A (112̄0)-oriented surface of rhombohedral Zn₃HgS₃Se (R3m) (t_film = 9.8 Å) was studied in BEEF-vdW, where its ionization potential (IP) equals 6.07 eV.
A (112̄0)-oriented surface of rhombohedral Ga₂PdSr (R3̄m) (t_film = 6.5 Å) was studied in DFT (r2SCAN), where its D(E) averaged from about 0.2 eV below to about 0.2 eV above EF equals 0.790 states/eV per atom.
Within DFT (r2SCAN), Cd substituting for Sn in CrRu2Sn (R-3m) (1 in 8) is found to have a D(E) averaged from about 0.4 eV below to about 0.4 eV above EF of 0.575 states/eV per atom, a total spin magnetic moment of the cell of 0.000 μB and a maximum site-projected spin moment of 2.626 μB.
Within hybrid DFT (HSE06), the (100) surface of BaEr2NiO5 (Immm) (3.7 Å film) (remark: doubtful: this k-mesh is coarse for a metal) is found to have an ionization potential (IP) of 4.86 eV.
A neutral O vacancy in rhombohedral HNiOF (R3m) (calculated in a cell of 28 atoms) was studied in DFT (PBEsol), where its total spin magnetic moment of the cell equals 12 μB and its maximum site-projected spin moment equals 1.595 μB.
Within DFT (r2SCAN), a neutral Mo vacancy (site 1 of 3) in trigonal RuMo₇N₈ (P3m1) (calculated in a cell of 32 atoms) is found to have a D(E) averaged from about 0.4 eV below to about 0.4 eV above EF of 0.367 states/eV per atom.
The (110) surface of B2NP (Pmc21) (7.5 Å film) was studied in PBEsol+D3(BJ), where its ionization potential (IP) equals 5.23 eV.
Within AM05, Ir incorporated on the Co sublattice in orthorhombic Al₅CoSc₃ (Amm2) (1 in every 4 substituted) is found to have a D(E) averaged from about 0.4 eV below to about 0.4 eV above EF of 0.540 states/eV per atom.
Within DFT (r2SCAN), TaPt5 (C2/m) is found to have a D(E) averaged from about 0.2 eV below to about 0.2 eV above EF of 0.606 states/eV per atom.
Within HISS, orthorhombic AlGa₃NAs₃ (Pmm2) is found to have a calculated largest eigenvalue gap in the neighborhood of the Fermi level of 1.004 eV and a calculated E_LUMO − E_HOMO of 1.004 eV.
Within hybrid DFT (HSE06), a (110)-oriented surface of tetragonal Zn₅CuAg₄ (P4/mmm) (t_film = 8.3 Å) (remark: doubtful: it includes the strain energy of another functional's geometry) is found to have an E_surf of 0.98 J m-2.
Within HLE17, a (110)-oriented surface of monoclinic AlInS₂ (C2/m) (t_film = 10.1 Å) is found to have an ionization potential (IP) of 6.20 eV.